DFT results

transition-state theory on rev-vdW-DF2//r²SCAN+rVV10 gives the reaction O-H* + InMe3 → O-InMe2* + CH4 (first ligand exchange) on dried amorphous SiO2, with strained, exposed Si and 1.4 free OH per nm² (computational cell spanning 1.45 nm^2) (remark: r2SCAN+rVV10 missed its lab check on barriers; may bind too strongly, as part of the slab is held; one patch of a glass that a learned potential made) a log10 of the rate constant (s⁻¹) for reaction from the adsorbed state at 100 °C of 7.5, a log10 of the rate constant (s⁻¹) for reaction from the adsorbed state at 200 °C of 8.5, a log10 of the rate constant (s⁻¹) for reaction from the adsorbed state at 300 °C of 9.1 and a log10 of the rate constant (s⁻¹) for reaction from the adsorbed state at 400 °C of 9.5. transition-state theory on RPBE//r²SCAN+rVV10 predicts that the etch step (*N)SiF3 + HF(g) + H2O(g) → *NH + H2O(g) + SiF4(g) (HF breaking the last Si-N back bond, with H2O as the proton's relay; once the site has reacted with 2 HF; the site also has a dative bond to *NH2) on non-crystalline Si3N4 with surface concentrations [NH2] = 4.3 nm⁻² and [NH] = 4.3 nm⁻² (pentacoordinate Si, starting bonds 1.61/1.61/1.63 Å to F and 1.72/2.15 Å to N, dissociation of the 1.72 Å bond, 1.16 nm² per cell) (remark: r2SCAN+rVV10 missed its lab check on barriers; a higher saddle may lie on the way; its edge-sharing tetrahedra may be unusually reactive; one patch of a glass that a learned potential made; one site of one small amorphous model; the surface is metastable, as it has a lower form) has a log10 of the rate constant in s⁻¹ for reaction from the adsorbed state at 25 °C of -19.1, a log10 of the rate constant in s⁻¹ for reaction from the adsorbed state at 250 °C of -6.2 and a log10 of the rate constant in s⁻¹ for reaction from the adsorbed state at 600 °C of 0.7.